First-principles data

IO6Sc2 (P42/mnm, #136) by HSE06 → bandgap calculated with spin–orbit coupling (SOC) 0.00 eV
I2Sr (Pbca, #61) by r²SCAN shifted to the HSE06 gap with spin–orbit coupling → refractive index extrapolated to infinite wavelength 1.97, electronic part of the relative permittivity (ε_el) 3.86, refractive index at 589 nm 2.02, zero-frequency electronic birefringence Δn(0) 0.013, Δn(589 nm) 0.014, Abbe number 23; vs experiment: I2Sr (Pbca): refractive index = 2.05 (at 435 nm, Eu-doped scintillator, at emission maximum)
N4Sr4Zr (P-1, #2) by r2SCAN → elastic tensor component C44 24.9 GPa, elastic tensor component C55 29.6 GPa, elastic tensor component C66 35.1 GPa, elastic tensor component C14 7.0 GPa, elastic tensor component C15 12.3 GPa, elastic tensor component C16 -1.6 GPa
Nb2RuZr2 (I4/mmm, #139) by r2SCAN → magnitude of e²qQ/h at the Nb site 42.1 MHz, highest zero-field quadrupole resonance frequency of the Nb nuclei 7.01 MHz, electric field gradient (EFG) V_zz at ruthenium nuclei -4.51 ×10²¹ V/m², EFG asymmetry parameter η at the Ru site 0.00, magnitude of e²qQ/h at the Ru site 50.2 MHz, highest zero-field quadrupole resonance frequency of the Ru nuclei 15.1 MHz
Zr2V4Ga3N3 (C2/c) by r2SCAN → calculated energy band gap 0.00 eV
MnOCl (P21/m) by r²SCAN+U+rVV10 → atomic volume 16.6 Å3/atom
Cs2Se4TlV (I-42m, #121) by HSE06 → calculated E_g (direct) 2.45 eV, bandgap calculated with spin–orbit coupling (SOC) 2.39 eV, calculated SOC-corrected minimum direct gap 2.40 eV
B4BaO12Ti3 (C2, #5) by r²SCAN+U → maximum local spin magnetic moment μ_spin within a sphere 0.67 μ_B
Cl6NaRbTe (P312, #149) by r²SCAN+rVV10 shifted to the HSE06 gap → refractive index extrapolated to infinite wavelength 1.87, electronic part of the relative permittivity (ε_el) 3.51, refractive index at 589 nm 1.96, zero-frequency electronic birefringence Δn(0) 0.003, Δn(589 nm) 0.007, Abbe number 12
CuS2Sc (Pnma, #62) by r2SCAN → electron DOS mass m_de 2.2 m0, effective density of states for electrons at room temperature 8.3e+19 per cm³, energy separation between the two lowest conduction bands 0.00 eV, effective hole mass 0.92 m0, hole DOS effective mass 0.95 m0, effective density of states for holes at room temperature 2.3e+19 per cm³
Ag2AlInY4 (R-3m, #166) by r2SCAN → interband part of Im ε(ω) at a photon energy of 3 eV 10, interband part of Im ε(ω) at a photon energy of 5 eV 3.6
CoNaO8S2 (C2/m, #12) by r²SCAN+U → maximum local spin magnetic moment μ_spin within a sphere 3.03 μ_B
Ag2BaMg2Sn2 (R-3m, #166) by r2SCAN → total DOS at the Fermi energy calculated with SOC 0.28 per eV per atom
Ca2Fe2O7 (Fd-3m, #227) by HSE06 → maximum magnitude of the atomic-sphere moment μ(Fe) 2.99 μ_B, maximum magnitude of the atomic-sphere moment μ(O) 0.24 μ_B
Ni3Sc (R-3m, #166) by r²SCAN with spin–orbit coupling → magnetocrystalline anisotropy energy per unit volume -0.22 MJ/m³, anisotropy energy E_ani -0.023 meV per magnetic atom, μ₀M_spin 0.15 T
η-carbide CFe6Mo6 by r2SCAN → ω_p 2.38 eV, v_F,rms 1.93 ×10⁵ m/s, resistivity–mean free path product (ρλ) 18.7 ×10⁻¹⁶ Ω m², transport spin polarisation 17 %
Br4Cl2K2Pu (C2/m, #12) by r²SCAN+U → magnetization M 0.00 Bohr magnetons per atom
FeRuZr2 (Fm-3m, #225) by r2SCAN → maximum local spin magnetic moment μ_spin within a sphere 1.50 μ_B
Cu3La2Ni2 (C2/m, #12) by r2SCAN → atomic volume 19.0 Å3/atom
Yb5Ru2O12 (C2/m) by r2SCAN → hull distance 0.0 meV per atom, atomization energy per atom 5.71 eV atom⁻¹, ρ 8.75 g cm⁻³, heat of formation with spin-orbit effects included -2.752 eV atom⁻¹
Y4AgIn (P4/mmm) by r2SCAN → formation energy per atom -0.31 eV atom⁻¹
AlInMgO4 (P4122, #91) by r2SCAN → number of 5s electrons per indium atom in filled states 0.5, occupied In 5s band center relative to the valence band maximum -4.65 eV, number of 5p electrons per indium atom in filled states 0.7, occupied In 5p band center relative to the valence band maximum -3.01 eV, number of 3p electrons per aluminum atom in filled states 0.7, occupied Al 3p band center relative to the valence band maximum -3.38 eV
BaGa2As2 (P2/m) by HSE06 → calculated E_g (direct) 0.54 eV, bandgap calculated with spin–orbit coupling (SOC) 0.53 eV
InN3Ti4 (P63/mmc, #194) by r2SCAN → interband part of Im ε(ω) at a photon energy of 0.5 eV 59, interband part of Im ε(ω) at a photon energy of 0.75 eV 65, interband part of Im ε(ω) at a photon energy of 1 eV 50, interband part of Im ε(ω) at a photon energy of 1.25 eV 34, interband part of Im ε(ω) at a photon energy of 1.5 eV 38, interband part of Im ε(ω) at a photon energy of 2 eV 27
SrPdBi (P63/mmc) by r²SCAN+rVV10 → density of states at the Fermi level 0.90 per eV per atom
Sc3Pd4Ag (R-3m) by r2SCAN → G 24.7 GPa, elastic modulus 69.5 GPa, Poisson's ratio ν 0.41, ρ 8.05 g cm⁻³, inverse volume compressibility 124 GPa, universal anisotropy factor A_U 5.5
BaZnSn (P-6m2) by r2SCAN → shortest Zn–Sn bond length 2.69 Å, shortest Ba–Zn bond length 3.69 Å
Cl2CoCu3H6O6 (P21, #4) by HSE06 → calculated E_g (direct) 3.53 eV
Sr3CaAl8 (R3m) by r2SCAN → C_abs/V of a small sphere in water (400–700 nm) 19 μm²/μm³, C_abs/V of a small sphere in water (700–1350 nm) 5.2 μm²/μm³
AsAu3Ca2 (Fmmm, #69) by r2SCAN → reflectivity (450 nm) 44 %, reflectivity (550 nm) 52 %, reflectivity (633 nm) 53 %, reflectivity (650 nm) 55 %
Ba2Au4Zn3Bi (P-4m2) by r2SCAN → unscreened intraband plasma energy 3.57 eV, lowest of the three principal unscreened plasma energies 2.46 eV, lowest plasmon energy 10.22 eV, −Re(ε)/Im(ε) at a wavelength of 633 nm 0.56, solar energy absorption of an opaque layer 34 %, light transmittance τ_v of a 10 nm layer 28 %
O8SrTeV2 (C2/m, #12) by HSE06 → calculated E_g (direct) 2.94 eV, bandgap calculated with spin–orbit coupling (SOC) 2.54 eV, calculated SOC-corrected minimum direct gap 2.89 eV